First-principles data

1. Mg2Cd2S3Te (space group P3m1): r²SCAN mean electron mass 0.20 m_e
2. Ga5InN6 (space group P3m1), -0.5% biaxial strain in the (0001) plane: r²SCAN mean electron mass 0.16 m_e
3. Ba4HfZr3O12 (space group Im-3m): LDA mean electron mass 0.46 m_e
4. SnTi2Ca3O9 (space group Cm): GGA-PBE (remark: doubtful) mean electron mass 1.91 m_e
5. Pb2ZrTiO6 (space group Pmm2): GGA-PBEsol (remark: doubtful) mean electron mass 1.01 m_e
6. CuPt-ordered InAlP2 (space group R3m): GGA-PBEsol mean electron mass 0.32 m_e
7. NbTaO5 (space group Pmn2_1): SCAN mean electron mass 0.63 m_e
8. Ga5AlAs6 (space group R3): r2SCAN+rVV10 mean electron mass 0.09 m_e
9. ordered Sn0.5Si0.5O2 (space group P2), biaxially strained by +1% in the (001) plane: GGA-PBE mean electron mass 0.54 m_e
10. Ti2PbBaO6 (space group Amm2): SCAN mean electron mass 0.82 m_e
11. paraelectric LiNbO3 (space group R-3c), at 4.5 GPa: LDA mean electron mass 0.59 m_e
12. GaIn6P7 (space group R3m): LDA mean electron mass 0.05 m_e
13. SnGeSeTe (space group R3m): r²SCAN mean electron mass 0.23 m_e
14. ZnCd4Mg2Se7 (space group R3m), +3% axial strain in the [0001] direction: GGA-PBEsol mean electron mass 0.09 m_e
15. AlYN2 (space group R-3m): GGA-PBEsol mean electron mass 0.31 m_e
16. cubic PbTiO3 (space group Pm-3m): GLLB-SC (remark: doubtful) mean electron mass 0.87 m_e